Simulation summary

- amorphous Ta2O5 with 4.7 OH per nm², surface O atom (bonded to 2 Ta, and to Zr of the adsorbate; 1.7 Å below the adsorbate-free surface's top heavy atom) beside the adsorbed product of the step O-Zr(NMe2)3* + H2O → O-Zr(NMe2)2(OH)* + HNMe2 (earlier: Zr(NMe2)4 binds at O-H and loses NMe2 as HNMe2), coverage 0.79 per nm²: r²SCAN+rVV10 (remark: one small patch, and a learned potential made the glass; the surface is metastable, as it has a lower form; one NMe2 had taken a further hydrogen beforehand, which the equation doesn't show; the product may have lower forms) shortest bond length O-Ta 1.99 Å, longest bond length O-Ta 2.16 Å, bond length O-Zr (to the adsorbate) 2.11 Å